Computed values

crystal  symmetry  case  theory  remark  quadrupole coupling eQVzz/h of ¹⁷O [MHz]  net spin on the atom (in its Voronoi cell) [electrons]
monoclinic HfO2  P21/c  Sn on Hf's site next to Sn on Hf's site, charge -1, spin 1/2, about C1 symmetry, nucleus: O with 2 Hf at 2.02 to 2.10 Å and 1 Sn at 2.09 Å, 2.09 Å from the atom with the most spin  r2SCAN on HSE06 geometries  this charge is never the stable one  -2.72  0.057